formula; symmetry; theory; cell volume per atom [A^3/atom]
Hf4TlGaPbN2; #156; r2SCAN meta-GGA; 17.6
TiVB3; #63; r2SCAN meta-GGA; 8.8